Boltzmann equation in r2SCAN, with Ni's mass set to 75 gives PbNiCe (F4̄3m) (temperature: 300, mass of: Ni, mass: 75.0) a share of the lattice thermal conductivity that is tunnelling between modes at 300 K by the Boltzmann equation in r2SCAN, with one element's mass changed of 1.20 %, a share of the heat-carrying phonons' scattering that is by four-phonon collisions at 300 K by the Boltzmann equation in r2SCAN, with one element's mass changed of 12.6 %, a free path beyond which half of the heat is carried at 300 K by the Boltzmann equation in r2SCAN, with one element's mass changed of 29.8 nm, a lattice thermal conductivity along a at 300 K by the Boltzmann equation in r2SCAN, with one element's mass changed of 7.22 W/(m K), a lattice thermal conductivity along b at 300 K by the Boltzmann equation in r2SCAN, with one element's mass changed of 7.22 W/(m K) and a lattice thermal conductivity along c at 300 K by the Boltzmann equation in r2SCAN, with one element's mass changed of 7.22 W/(m K).